r2SCAN+rVV10 gives NiAgCu₂ intermetallic in I4/mmm, #139 a N(E) within ~0.2 eV of EF of 0.428 states/eV per atom and a ⟨vF⟩ of 5.891 10⁵ m/s. r2SCAN+rVV10 predicts that a two-dimensional crystal of CrSeI in Pmmn, #59 (layer number N = 1) has an ionization energy of 5.9 eV. r2SCAN+D3(BJ) gives a two-dimensional crystal of InGa₅Te₄S₂ in Cm, #8 (layer number N = 1) (remark: doubtful) an ionization energy of 5.6 eV. r2SCAN+rVV10 gives a lead substitutional on mercury (PbHg) in cinnabar-type HgO (1 out of 12) (remark: doubtful) a substitution energy of -1.2 eV. HSE06 gives NiB (nickel boride) in C2/c, #15 a N(E) within ~0.4 eV of EF of 0.347 states/eV per atom. rVV10 predicts that Nb substituting for W (site 1 of 3) in TaW3S5Se3 in P3m1 (1 in 9) has a substitution energy of -1.1 eV. HSE06 gives the (101) facet of BeCu₂I₄ (beryllium copper iodide) in I4̄2m, #121 (15.8 Å thick film) an EA of 2.4 eV. PBEsol predicts that a palladium substitutional on silver (PdAg) in Sc₅Co₂Ag intermetallic in Fmmm, #69 (1 out of 4) has a N(E) within ~0.4 eV of EF of 1.001 states/eV per atom. LDA predicts that V3Ni in Pm-3n has a N(E) within ~0.4 eV of EF of 1.362 states/eV per atom. GAM gives the (101̄1) facet of Pt₂PdGe₄ (platinum palladium germanide) in R3̄m, #166 (10.2 Å thick film) (remark: doubtful: it includes the strain energy of another functional's geometry) a surface formation energy of 0.4 J m⁻². r²SCAN gives the (111) surface of Hf3Si in Pm-3m (7.3 Å film) a surface formation energy of 1.8 J m⁻². rMGGAC gives ZnAl intermetallic in P4/nmm, #129 (remark: doubtful) a N(E) within ~0.2 eV of EF of 0.299 states/eV per atom and a ⟨vF⟩ of 11.62 10⁵ m/s. r²SCAN predicts that a selenium substitutional on antimony (SeSb) (site 1 of 4) in ordered In₀.₇₅Al₀.₂₅As₀.₅Sb₀.₅ in Cm, #8 (1 out of 8) (remark: doubtful) has a substitution energy of -0.4 eV. PBEsol predicts that a lanthanum substitutional on gadolinium (LaGd) in GdH₂O₂Cl in P2₁/m, #11 (1 out of 4) has a total magnetization of the cell of 21 Bohr magnetons and a maximum local spin moment of 6.889 Bohr magnetons. rVV10 predicts that an arsenic substitutional on selenium (AsSe) (site 3 of 8) in Zr₂SnPtSe₈ (zirconium tin platinum selenide) in P3m1, #156 (1 out of 32) has a N(E) within ~0.4 eV of EF of 0.190 states/eV per atom. PBEsol gives a film, in (110) orientation, of MgAuIn intermetallic (≈9 Å thick, Au → Cu substitution at the outermost Au sites) an average nearest-neighbor distance of 2.654 Å, an out-of-plane distance between the outermost atoms of 6.628 Å and a nearest-neighbor distance between a substituted site and the rest of the film of 2.630 Å. PET-MAD-S 1.6 (machine-learned potential) gives CsRbAu2S4 in P4/m a Hill-averaged shear modulus GH of 14.45 GPa, a polycrystalline Young's modulus (Hill) of 37.09 GPa, an ω_max(Γ) of the simulation cell of 331.5 cm⁻¹, a mixing enthalpy with respect to P4/mbm RbAuS₂ and P4/mbm CsAuS₂ of 1.563 meV per atom, a Poisson's ratio (Hill) of 0.283 and an aggregate compressional wave velocity VP of 2.957 km/s. HSE06@PBE predicts that WMo₂Se₆ (tungsten molybdenum selenide) in Cm, #8 has a calculated energy gap of 1.3 eV. SevenNet-l3i5 (machine-learned potential) gives Co₂Cu₅Al₅ intermetallic in P3m1, #156 a bulk modulus B0 of 136 GPa. r²SCAN gives a neutral titanium vacancy (VTi) in TiAu₂Sn intermetallic in P4/mmm, #123 (32 atoms per supercell, pure elements as reference) an E_form of 1.1 eV. PBEsol predicts that neutral antisite zinc on the cadmium sublattice (ZnCd) (site 2 of 2) in ordered Mg₀.₂₅Cd₀.₅Zn₀.₂₅S in I4̄, #82 (32 atoms per supercell, pure elements as reference) has an E_form of -0.2 eV. PBEsol gives Cs₂GeF₂BrCl₃ in Fmm2, #42 an atomic volume of 28 Å3/atom. HSE06 predicts that the (111) facet of Mg₂Sc₆O (magnesium scandium oxide) in Fm3̄m, #225 (20.8 Å thick film) has a N(E) within ~0.2 eV of EF of 0.650 states/eV per atom. HSE06+D3(BJ) predicts that P substituting for S in PdSeS in P3m1 (1 in 9) (remark: doubtful: it includes the strain energy of another functional's geometry) has a substitution energy of 0.1 eV.